The reaction SiHCl(g) → SiHCl* (addition to dangling bonds; the Si atom bridges the two sites) at an atom of a step's edge and the lower terrace's nearest (bare C and bare Si) on otherwise H-covered 4H-SiC(0001) with bilayer steps (2.62 nm² cell) was studied in r2SCAN+rVV10, where its new Si-C bond length in the product equals 1.93 angstrom and its length of the newly formed Si-Si bond in the product equals 2.53 angstrom.